Computed values

* LaTa3O6 (P6322): HSE06, of the electrons alone, at long wavelengths birefringence Δn 0.857, refractive index (RI) 2.687
* BaLaMgAuO6 (R3, No. 146): DFT-r2SCAN ΔEf -2.21 eV atom⁻¹
* Ac8Sn4O3 (Pmm2, No. 25): DFT-r2SCAN mass density 8.16 g/cm3, E_hull (compound itself excluded from the hull) 25 meV/atom, energy of cohesion 5.04 eV atom⁻¹, DOS at the Fermi level 0.31 per eV per atom
* In8AsO8 (Fm-3m, No. 225), (110) facet: DFT-PBEsol vacuum work function 4.43 eV
* RaCu2O4 (Cmmm, No. 65): r2SCAN+U volume 16.6 A^3/atom
* TlBi(CO3)2 (P2_1, No. 4): rev-vdW-DF2 mass density 6.19 g/cm3, E_hull (compound itself excluded from the hull) -13 meV/atom
* CsMgBr3 (Pm-3m, No. 221), temperature: 600, bands: hse06, doping: 21: Boltzmann transport with scattering in proportion to the density of states (r2SCAN's bands fitted to HSE06's, with spin-orbit coupling) S (p-type, 10²¹ cm⁻³, 600 K, 1/τ ∝ DOS) 93 μV/K
* Rb3O (P6_3/mcm, No. 193): r2SCAN+rVV10 mass density 2.13 g/cm3, E_hull (compound itself excluded from the hull) 16 meV/atom, energy of cohesion 2.16 eV atom⁻¹, DOS at the Fermi level 0.42 per eV per atom
* BiTa7O19 (P-6c2, No. 188): DFT-r2SCAN mass density 8.78 g/cm3, E_hull (compound itself excluded from the hull) -10 meV/atom, energy of cohesion 7.10 eV atom⁻¹
* FeF4 (Fdd2, No. 43): r2SCAN+U volume 12.0 A^3/atom
* Ag3NSeO3 (R3c): derived from AMSET without the carriers' screening of phonons (r2SCAN's bands fitted to HSE06's, with spin-orbit coupling), and from the phonons' Boltzmann equation (r2SCAN) peak p-type ZT at 600 K with the lattice thermal conductivity scaled from 300 K 0.4
* BaBi2O4 (C2/m, No. 12): r2SCAN+rVV10 lowest zone-centre optical mode frequency 38 cm-1, wavenumber of the highest vibrational mode at the Brillouin zone center with TO–LO splitting 673 cm-1, total (electronic + ionic) dielectric constant normal to the layers 9.70